DFT results

Formula & Case & Method & Remark & Result \\
\hline
Al(C2H5)2F* → Al(C2H5)F* + C2H5* step on Al-terminated D0₂₃ ZrAl3(110) & - & rev-vdW-DF2 & - & Al-C bond length in the transition state (breaking bond) 2.56 Å; transition-state imaginary-mode wavenumber with immobile slab atoms, sign dropped 45 cm-1; Bader charge on the adsorbate in the transition state (net) -1.20 e; zero-point energy contribution to the forward activation barrier -0.01 eV \\
the reaction Al(CH3)* + H* → Al* + CH4* on Al/Cu-terminated η2-CuAl(001) (axes b < c < a) & - & rev-vdW-DF2 & - & Al-C bond length in the transition state (breaking bond) 2.23 Å; carbon-hydrogen distance in the activated complex (bond being formed) 1.50 Å; transition-state imaginary-mode wavenumber with immobile slab atoms, sign dropped 1335 cm-1; Bader charge on the adsorbate in the transition state (net) -0.29 e; zero-point energy contribution to the forward activation barrier -0.02 eV \\
the reaction AlH(CH3)2* → AlH(CH3)* + CH3* on Al-terminated RuAl(100) precovered with 1.9 dmbd per nm² & 1.61 nm² cell, dmbd: 2,3-dimethylbutadiene & rev-vdW-DF2 & - & Al-C bond length in the transition state (breaking bond) 3.64 Å; transition-state imaginary-mode wavenumber with immobile slab atoms, sign dropped 249 cm-1; Bader charge on the adsorbate in the transition state (net) -0.36 e; zero-point energy contribution to the forward activation barrier -0.06 eV \\
elementary step Al(CH3)2Cl* → Al(CH3)Cl* + CH3* on RhAl(110) (Al/Rh termination) precovered with 11.9 F per nm² & slab cell with a surface area of 1.01 nm² & rev-vdW-DF2 & the layer has a lower arrangement that the search missed; the saddle has no imaginary mode on a rigid slab; the surface itself rearranges; the layer rearranges into a higher form than its reference, and a lower one may exist; may include a further rebuilding of the surface & Al-C bond length in the transition state (breaking bond) 2.40 Å; Bader charge on the adsorbate in the transition state (net) 0.77 e; zero-point energy contribution to the forward activation barrier 0.00 eV \\
Al(CH3)2Cl* → Al(CH3)Cl* + CH3* on CH3-precovered (6.6 nm⁻²) Al/Co-terminated CoAl(110) & slab cell with a surface area of 0.91 nm² & rev-vdW-DF2 & the barrier may be too high, as the path starts above the reactants' lowest state; the saddle has no imaginary mode on a rigid slab & Al-C bond length in the transition state (breaking bond) 3.03 Å; Bader charge on the adsorbate in the transition state (net) -0.17 e; zero-point energy contribution to the forward activation barrier -0.01 eV \\
reaction Ni(tmeda)Cl* + Al(CH3)2Cl2* → Ni(tmeda)(CH3)Cl* + Al(CH3)Cl2* on Al-terminated Ni2Al3(10-11) & tmeda: tetramethylethylenediamine & rev-vdW-DF2 & the barrier may be far too high, as the path may not begin at the reactant's lowest pose; further bonds break past the saddle & Al-C bond length in the transition state (breaking bond) 2.50 Å; nickel-carbon distance in the activated complex (bond being formed) 2.68 Å; transition-state imaginary-mode wavenumber with immobile slab atoms, sign dropped 144 cm-1; Bader charge on the adsorbate in the transition state (net) -3.95 e; zero-point energy contribution to the forward activation barrier -0.04 eV \\
Al(CH3)2Cl* → Al(CH3)Cl* + CH3* on CH3-precovered (8.6 nm⁻²) Al/Sc-terminated Al3Sc(111) & slab cell with a surface area of 1.16 nm² & rev-vdW-DF2 & - & Al-C bond length in the transition state (breaking bond) 2.30 Å; transition-state imaginary-mode wavenumber with immobile slab atoms, sign dropped 258 cm-1; Bader charge on the adsorbate in the transition state (net) -0.70 e; zero-point energy contribution to the forward activation barrier -0.01 eV \\
elementary step AlH(CH3)2* → AlH(CH3)* + CH3* on IrAl(110) (Al/Ir termination) precovered with 9.8 F per nm² & slab cell with a surface area of 1.02 nm² & rev-vdW-DF2 & the layer has a lower arrangement that the search missed; the saddle has no imaginary mode on a rigid slab; the surface itself rearranges; the layer rearranges into a higher form than its reference, and a lower one may exist; the search may have missed a lower arrangement of the layer; may include a further rebuilding of the surface & Al-C bond length in the transition state (breaking bond) 2.78 Å; Bader charge on the adsorbate in the transition state (net) 1.21 e; zero-point energy contribution to the forward activation barrier -0.01 eV \\